Simulation summary

According to r²SCAN, olivine-type Cd2GeO4 (Pnma) has a formation energy of -1.57 eV/atom.

According to strained cells' levels (r²SCAN, without spin-orbit coupling), rhombohedral Sb2TeS2 (R-3m) has an electrons' deformation potential of 3.4 eV.

According to r²SCAN+rVV10, monoclinic Hg3HfTe2Cl6 (P2_1/c) has a formation energy of -1.27 eV/atom.

At the r²SCAN level, tetragonal ZnBeTe2 (I-42d) shows a shear modulus of 33 GPa and a Young's modulus of 82 GPa.

At the r²SCAN+rVV10 level, Ti2Se3S3 (Pm) shows a magnetic moment of 0.00 μB/atom.

At the r²SCAN+U level, orthorhombic Sr2GdCu3O7 (Pmmm) shows a bulk modulus of 136 GPa.

At the r²SCAN level, trigonal Zr6N(0001) (P-31m) shows a surface energy of 1.86 J/m2.

At the HSE06 level, tetragonal Cu2BeSnTe4 (I-4) shows a calculated band gap of 0.89 eV.

According to Boltzmann equation in r²SCAN, with Sb's mass set to 209, BiWSbO6 (C2) (temperature: 300, mass of: Sb, mass: 209.0) has a share of the lattice thermal conductivity that is tunnelling between modes at 300 K by the Boltzmann equation in r2SCAN, with one element's mass changed of 17.27 %, a share of the heat-carrying phonons' scattering that is by four-phonon collisions at 300 K by the Boltzmann equation in r2SCAN, with one element's mass changed of 11.7 %, a free path beyond which half of the heat is carried at 300 K by the Boltzmann equation in r2SCAN, with one element's mass changed of 4.9 nm, a lattice thermal conductivity along a at 300 K by the Boltzmann equation in r2SCAN, with one element's mass changed of 1.63 W/(m K), a lattice thermal conductivity along b at 300 K by the Boltzmann equation in r2SCAN, with one element's mass changed of 3.12 W/(m K) and a lattice thermal conductivity along c at 300 K by the Boltzmann equation in r2SCAN, with one element's mass changed of 3.64 W/(m K).

According to HSE06, PaMoO5 (C2/c) has a calculated band gap of 1.14 eV.

According to an independent-particle absorption spectrum (r²SCAN+rVV10, shifted to HSE06's gap), orthorhombic Nd2(CN2)NCl (Cmmm) (gap: HSE06, wavelength: 589, thickness: 500) (remark: 4f levels left out) has a calculated height of the onset of absorption above the band gap of 0.80 eV, a refractive index at 589 nm of 2.28 and a birefringence at 589 nm of 0.109.

At the r²SCAN+rVV10 level, tetragonal SrBiMn2O6 (I4mm) shows a density of 7.27 g/cm³, an energy above competing phases of 11 meV/atom, a cohesive energy of 5.08 eV/atom and a states at Fermi level of 0.10 per eV per atom.

According to r²SCAN+DMFT at 600 K with a fixed double counting, paramagnetic, from the conductivity under 0.5 eV, Fe2MoAl (Fm-3m) has a plasma energy of the conductivity under 0.5 eV by DMFT of 3.43 eV.

According to HSE06 without spin-orbit coupling, at 300 K, rhombohedral KPd2O3 (R-3m) (carriers: holes) has a density-of-states mass of the holes in HSE06 without spin-orbit coupling of 7.04 mₑ.

At the Meep, on r²SCAN level, tetragonal HoPt7Sb2 (I4/mmm) shows a contrast of the mask's dense lines of 95.9 % and a mask's difference in best focus between two pitches of 7.0 nm.

At the r²SCAN level, cubic BaPtSi (P2_13) shows a spin polarisation of the current, negative for the minority spin of 0.00 %, a lowest plasma frequency of any direction of 2.49 eV, a highest plasma frequency of any direction of 2.49 eV, a resistivity times mean free path of 42.6 10⁻¹⁶ Ω m², a resistivity times mean free path, along the best axis of 42.6 10⁻¹⁶ Ω m² and a resistivity times mean free path, along the worst axis of 42.6 10⁻¹⁶ Ω m².

At the r²SCAN with the coupling to phonons level, Sc6CN2 (C2/m) shows a Sommerfeld coefficient γ in r2SCAN of 13.61 mJ/(mol K²).

At the r²SCAN level, monoclinic Rb2BaO2 (P2_1/c) shows a bulk modulus of 25 GPa.

According to r²SCAN+rVV10, Ta4CoAs (P4/nbm) has a shear modulus of 144 GPa and a Young's modulus of 357 GPa.

According to r²SCAN+rVV10, orthorhombic AlSiCN(110) (Pmn2_1) has a surface energy of 2.68 J/m2.

According to r²SCAN, rhombohedral Hf2ZrC2 (R-3m) has a formation energy of -0.88 eV/atom.

According to r²SCAN, the (110) surface of BaHg2O3 (Immm) has a surface energy of 0.08 J/m2.

According to r²SCAN, rhombohedral Rh3Se8 (R-3) has a product of λ and the phonons' mean square energy in r2SCAN, with any correction for spin-orbit coupling of 101 meV² and a logarithmic mean energy of the phonons that couple in r2SCAN, with any correction for spin-orbit coupling of 17.5 meV.

According to r²SCAN, tetragonal CaPd4Te2 (P4_2/mnm) has a width of the hyperbolic range of photon energy of 0.40 eV, a chroma C* of 4, a lightness L* of 75, a redness a* of 3, a yellowness b* of 3 and a least plasma energy over polarisations of 1.68 eV.